Simulation summary

Ti_Hf in m-hafnium dioxide (charge -2, spin 1, about C1 symmetry, nucleus: Hf with 7 O at 2.04 to 2.28 Å, 3.38 Å from the atom with the most spin) was studied in HSE (remark: hardly checked against measurements for such a metal; the isotropic part lacks core polarization), where its isotropic ¹⁷⁷Hf hyperfine coupling a equals 2.58 MHz and its axial ¹⁷⁷Hf hyperfine coupling b (A∥ = a + 2b) equals -0.08 MHz.